At the DD-r²SCAN level, titanium substituting for boron (Ti_B) in c-boron nitride (N↑ − N↓ equivalent to 0 μB at q = +1 and 1 μB at q = 0) (remark: such values missed their lab check) shows an emission bandwidth at 0 K for electron capture by a center of charge +1 of 0.63 eV and an emission FWHM at 0 K for hole capture in charge state 0 of 0.60 eV.